First-principles data

YScN2 (space group P3m1, no. 156), neutral nitrogen vacancy (site 1 of 6), 36-atom supercell by GGA-PBEsol (remark: doubtful) => net spin magnetic moment per cell 0.175 μ_B, maximum spin magnetic moment on a single atom 0.005 μ_B
ordered Sc0.25Al0.75N (space group Pm-3m, no. 221), neutral aluminum vacancy, 32-atom supercell by GGA-PBE (remark: doubtful) => net spin magnetic moment per cell 0.186 μ_B, maximum spin magnetic moment on a single atom 0.031 μ_B
Al6PAs2Sb3 (space group P3m1, no. 156), neutral antimony vacancy (site 2 of 3), 48-atom supercell by LDA (remark: doubtful: the moment doesn't fit the electron count, so bands are partly filled on this k-mesh) => net spin magnetic moment per cell 0.671 μ_B, maximum spin magnetic moment on a single atom 0.164 μ_B
HfSiC2 (space group P3m1), P substituting for C (site 3 of 6), 16.7% P by GGA-PBE (remark: doubtful) => net spin magnetic moment per cell 0.086 μ_B, maximum spin magnetic moment on a single atom 0.012 μ_B
Si3Ge2Sn (space group P3m1, no. 156), phosphorus substituting for germanium (next to 4 Si), +1% biaxial strain in the (0001) plane (indexed on the ordered cell), 1 in 8 by MS2 (remark: doubtful: the moment doesn't fit the electron count, so bands are partly filled on this k-mesh) => net spin magnetic moment per cell 0.518 μ_B, maximum spin magnetic moment on a single atom 0.028 μ_B
MoWO6 (space group P4mm), N substituting for O (next to 1 W), 1 in 24 by r²SCAN => net spin magnetic moment per cell 1 μ_B, maximum spin magnetic moment on a single atom 0.495 μ_B
ZnHgSTe (space group Pmm2, no. 25), antimony substituting for tellurium, 1 of 8 replaced by HSEsol (remark: doubtful: a missing or small moment may come from starting with too little spin, or none) => net spin magnetic moment per cell 0.000 μ_B, maximum spin magnetic moment on a single atom 0.000 μ_B
Li2GaAlO4 (space group C2/m), neutral Al vacancy, 32-atom cell by r²SCAN => net spin magnetic moment per cell 3 μ_B, maximum spin magnetic moment on a single atom 0.395 μ_B
CsKHCl (space group P4mm, no. 99), neutral hydrogen vacancy, 32-atom supercell by PBEsol+D3(BJ) => net spin magnetic moment per cell 1 μ_B, maximum spin magnetic moment on a single atom 0.119 μ_B
WMo3S6Se2 (space group P-6m2, no. 187), neutral sulfur-on-molybdenum antisite (site 2 of 2), 36-atom supercell by GGA-PBE => net spin magnetic moment per cell 0.069 μ_B, maximum spin magnetic moment on a single atom 0.032 μ_B
α-lithium boron nitride, germanium substituting for boron, 1 of 4 replaced by GGA-PBEsol (remark: doubtful) => net spin magnetic moment per cell 0.216 μ_B, maximum spin magnetic moment on a single atom 0.052 μ_B
Mg2CdZnO4 (space group P3m1, no. 156), neutral cadmium vacancy, 32-atom supercell by LDA (remark: doubtful: the moment doesn't fit the electron count, so bands are partly filled on this k-mesh) => net spin magnetic moment per cell 1.75 μ_B, maximum spin magnetic moment on a single atom 0.364 μ_B
tetragonal lanthanum vanadate, nitrogen substituting for oxygen, 12.5% N doping by rev-vdW-DF2+U => net spin magnetic moment per cell 1 μ_B, maximum spin magnetic moment on a single atom 0.520 μ_B
ordered Sc0.6In0.4N (space group C2/m, no. 12), titanium substituting for scandium (site 1 of 2), 16.7% Ti doping by GGA-PBE (remark: doubtful: the moment doesn't fit the electron count, so bands are partly filled on this k-mesh) => net spin magnetic moment per cell 0.541 μ_B, maximum spin magnetic moment on a single atom 0.325 μ_B
In2SbI, selenium substituting for iodine in a sheet, 25% Se doping by PBE+rVV10L (remark: doubtful: the moment doesn't fit the electron count, so bands are partly filled on this k-mesh) => net spin magnetic moment per cell 0.556 μ_B, maximum spin magnetic moment on a single atom 0.056 μ_B
KNaSbNbO6 (space group F-43m, no. 216), neutral sodium vacancy, 40-atom supercell by GGA-PBE (remark: doubtful) => net spin magnetic moment per cell 0.231 μ_B, maximum spin magnetic moment on a single atom 0.010 μ_B
CrF2 (space group P21/c), Mn substituting for Cr, under -1.2% of biaxial strain in the (100) plane, 1 in 12 by GGA-PBEsol => net spin magnetic moment per cell 49 μ_B, maximum spin magnetic moment on a single atom 4.070 μ_B
SrCu2S2 (space group I4/mmm), N substituting for S, 1 in 10 by GGA-PBEsol (remark: doubtful) => net spin magnetic moment per cell 0.303 μ_B, maximum spin magnetic moment on a single atom 0.057 μ_B
MgZn2O3 (space group Pmm2, no. 25), silver substituting for zinc (site 3 of 3), 12.5% Ag doping by r²SCAN => net spin magnetic moment per cell 1 μ_B, maximum spin magnetic moment on a single atom 0.278 μ_B
AlB2N2P (space group Cm, no. 8), neutral aluminum vacancy, 36-atom supercell by PBE+D3(BJ) (remark: doubtful) => net spin magnetic moment per cell 0.333 μ_B, maximum spin magnetic moment on a single atom 0.106 μ_B
Lu2CaS4 (space group I4_1/amd, no. 141), indium substituting for calcium, 1 of 4 replaced by BLYP+D3 (remark: doubtful) => net spin magnetic moment per cell 0.000 μ_B, maximum spin magnetic moment on a single atom 0.000 μ_B
Co2FeSi (space group Fm-3m), Ni substituting for Fe, 1 in 8 by GGA-PBEsol => net spin magnetic moment per cell 37.84 μ_B, maximum spin magnetic moment on a single atom 2.756 μ_B
In2ScN3 (space group Cmc2_1, no. 36), neutral nitrogen vacancy (site 1 of 3), 24-atom supercell by GGA-PBE (remark: doubtful) => net spin magnetic moment per cell 0.334 μ_B, maximum spin magnetic moment on a single atom 0.023 μ_B
Al3AsSb2 (space group P3m1, no. 156), neutral aluminum vacancy (site 3 of 6), 48-atom supercell by WC (remark: doubtful: the moment doesn't fit the electron count, so bands are partly filled on this k-mesh) => net spin magnetic moment per cell 0.691 μ_B, maximum spin magnetic moment on a single atom 0.273 μ_B